PBEsol predicts that ordered WGe0.5Si1.5 [Amm2] (under biaxial strain of -0.75% in the (001) plane) has a longest distance from Si to its first shell of neighbours of 2.707 Å and a strain normal to the (001) plane of 0.305 %.
PBE predicts that W2MoSi6 [C222] (under biaxial strain of +0.5% in the (001) plane) has a longest distance from Si to its first shell of neighbours of 2.712 Å and a strain normal to the (001) plane of -0.326 %.
PBEsol predicts that HfPtSi [Pnma] (+3% [001] uniaxial strain) has a longest distance from Si to its first shell of neighbours of 2.823 Å and a mean transverse strain of -0.852 %.
r2SCAN predicts that TiNbSi4 [Pmma] (under biaxial strain of -4.5% in the (001) plane) has a longest distance from Si to its first shell of neighbours of 3.185 Å and a strain normal to the (001) plane of 3.961 %.
r2SCAN gives Sn9Si3O16 [C222] (+1.5% biaxial strain in the (001) plane) a longest distance from Si to its first shell of neighbours of 1.869 Å and a strain normal to the (001) plane of -0.532 %.
r2SCAN predicts that TiTaSiGe [Pmm2] (+1% [010] uniaxial strain) has a longest distance from Si to its first shell of neighbours of 2.709 Å and a mean transverse strain of -0.355 %.
PBE gives Hf2ZrSiO8 [Cm] (at 7.5 GPa) a longest distance from Si to its first shell of neighbours of 1.871 Å and a change in volume of -9.358 %.
PBE predicts that Hf2Ni3Si4 [Cmce] (under biaxial strain of +2% in the (001) plane) has a longest distance from Si to its first shell of neighbours of 2.849 Å and a strain normal to the (001) plane of -1.369 %.